DFT results

antiferrodistortive strontium titanate, Na_Sr-Sc_Ti complex, defect charge -1, electron spin 1/2, point symmetry ~C1
functional: DFT-HSE06
remark: this charge is never the stable one; some of the distortion may be the host's own
N↑ − N↓ summed over all Na atoms: 0.00 electrons
N↑ − N↓ summed over all O atoms: 1.08 electrons
N↑ − N↓ summed over all Sc atoms: 0.00 electrons
N↑ − N↓ summed over all Sr atoms: -0.01 electrons
N↑ − N↓ summed over all Ti atoms: -0.07 electrons

wurtzite ZnO in P63mc, Na on Zn's site next to S on O's site, charge 0, spin 1/2, about C3v symmetry
functional: DD-PBE0 on HSE06 geometries
remark: this charge is never the stable one
N↑ − N↓ summed over all Na atoms: 0.03 electrons
N↑ − N↓ summed over all O atoms: 0.30 electrons
N↑ − N↓ summed over all S atoms: 0.64 electrons
N↑ − N↓ summed over all Zn atoms: 0.04 electrons